## BaRhRuSn₂ (P4/nmm)
r2SCAN results
density: 8.227 g/cm³
mean distance to the nearest neighbour: 2.855 Å
lattice constant a: 4.613 Å
lattice constant c: 10.98 Å
mean distance from the Ru site to its 5 nearest neighbours: 2.714 Å